First-principles data

crystal; system; functional; Wiberg bond order (WBO) of the silicon–oxygen bond to the leaving group; intrinsic atomic orbital (IAO) charge on the Si center [e]; partial charge on the leaving oxygen from intrinsic atomic orbital analysis [e]
the second intermediate in the aqueous cleavage of the Si-O bond of Si(OSiH3)3-OH (a cluster model of SiO2) by water (helped by F⁻); "3 further explicit waters, etchant at 1 mol/L, associative path; at this point: adduct"; ωB97M-V/SMD//B3LYP-D4; 0.33; 1.86; -0.72